DFT results

Task: estimate the transition-state theory on rev-vdW-DF2//r²SCAN+rVV10 result for the reaction TiBr4 → TiBr3* + Br* at a full inhibitor layer of aniline (bound by aniline → C6H6N* + ½ H2; 4.5 per nm²), less one molecule per cell, on pristine (100) surface of TiN (in-plane cell area 1.78 nm², pressure of the gas 10 Pa) (remark: not checked against measurements; from a constrained structure, not a true saddle; the product can fall back, so it assumes a further step that takes 1 s; the top may be a constrained point on the way into the layer; with estimated vibrations).
Answer: log10 of the net rate per site in s⁻¹ at 250 °C, ignoring competing reactions -8.9, log10 of the net rate per site in s⁻¹ at 400 °C, ignoring competing reactions -9.9 and log10 of the net rate per site in s⁻¹ at 550 °C, ignoring competing reactions -10.4

Q: What does transition-state theory on rev-vdW-DF2//r²SCAN+rVV10 give for the reaction RuO4 → RuO3* + O* at a full inhibitor layer of 1-octanethiol (bound by OctSH → C8H17S* + ½ H2; 6.1 per nm²) on clean Cu(111) surface (in-plane cell area 1.48 nm², pressure of the gas 10 Pa) (remark: not checked against measurements; from a constrained structure, not a true saddle; the top may be a constrained point on the way into the layer; with estimated vibrations)?
A: The Arrhenius activation energy E<sub>a</sub> with the adsorbed state as initial state, T = 250 °C is 2.40 eV, the log10 of the rate constant from the adsorbed state in s⁻¹ at 250 °C is -11.1, the log10 of the rate constant of the reverse reaction in s⁻¹ at 250 °C is -4.9 and the log10 γ (γ = reaction probability per collision) at 250 °C is -21.3.

Task: estimate the r²SCAN+rVV10 result for the reaction RuO4 → RuO4 (which only trades O with the surface, and is left with no bond to it) on (101) surface of α-cristobalite SiO<sub>2</sub> with an areal chlorine density of 4.9 nm⁻² (in-plane cell area 1.63 nm²) (remark: this method missed its lab check on barriers).
Answer: activation energy E<sub>a</sub> referenced to the adsorbed state 2.73 eV and E<sub>TS</sub> relative to the separated reactants 2.33 eV

Task: estimate the transition-state theory on rev-vdW-DF2//r²SCAN+rVV10 result for the reaction Ta(NtBu)(NMe2)3 → C10H26N4Ta* + H* (by C-H scission; Ta(NtBu)(NMe2)3 = (tert-butylimido)tris(dimethylamido)tantalum) at a full inhibitor layer of butanethiol (bound by BuSH → C4H9S* + ½ H2; 5.7 per nm²) on clean Ru(0001) surface (in-plane cell area 1.57 nm², pressure of the gas 10 Pa) (remark: not checked against measurements; a surface atom is drawn up, over an unknown barrier; from a constrained structure, not a true saddle; with estimated vibrations).
Answer: Arrhenius activation energy E<sub>a</sub> with the adsorbed state as initial state, T = 250 °C 5.44 eV, log10 of the rate constant from the adsorbed state in s⁻¹ at 250 °C -43.6 and log10 γ (γ = reaction probability per collision) at 250 °C -58.2